Computed values

1. orthorhombic Li2ZnI4 (lithium zinc iodide) (#65): DFT (PBEsol) polycrystalline shear wave velocity 1.574 km s⁻¹, Debye temperature derived from elastic moduli 170.1 K
2. tetragonal EuZn3In (#107): DFT (r2SCAN) polycrystalline shear wave velocity 1.647 km s⁻¹, Debye temperature derived from elastic moduli 199.3 K
3. Li2Hg2TeSe (C2/m): hybrid DFT (HSE06) polycrystalline shear wave velocity 1.186 km s⁻¹, Debye temperature derived from elastic moduli 131.1 K
4. monoclinic Sn3Pb3Si4Ge2 (#8): MACE-MPA-0 (machine-learned potential) polycrystalline shear wave velocity 1.563 km s⁻¹, Debye temperature derived from elastic moduli 170.1 K
5. monoclinic CsBiSeS (#8): PET-OMAD-S (machine-learned potential) polycrystalline shear wave velocity 1.708 km s⁻¹, Debye temperature derived from elastic moduli 179.7 K
6. InGaAlBAs3N (P1): DFT (PBEsol) polycrystalline shear wave velocity 3.008 km s⁻¹, Debye temperature derived from elastic moduli 381.2 K
7. rhombohedral Ca2CdSO6 (#148): DFT (PBEsol) polycrystalline shear wave velocity 2.845 km s⁻¹, Debye temperature derived from elastic moduli 428.7 K
8. tetragonal In2Ga2AlP5 (#119): DFT (r2SCAN) polycrystalline shear wave velocity 3.329 km s⁻¹, Debye temperature derived from elastic moduli 391.2 K
9. monoclinic Ag4ZrTe3S (#8): DFT (PBEsol) polycrystalline shear wave velocity 1.662 km s⁻¹, Debye temperature derived from elastic moduli 184.8 K
10. monoclinic Mg3Zn3S2Te3Se (#8): DFT (PBEsol) polycrystalline shear wave velocity 2.036 km s⁻¹, Debye temperature derived from elastic moduli 230.0 K, hole effective mass (harmonic mean over directions) 0.500 m_0
11. monoclinic AlHF2 (#15): DFT (r2SCAN) polycrystalline shear wave velocity 4.641 km s⁻¹, Debye temperature derived from elastic moduli 693.5 K
12. hexagonal Mo2Rh3Ni (#187): DFT (PBEsol) polycrystalline shear wave velocity 3.151 km s⁻¹, Debye temperature derived from elastic moduli 439.2 K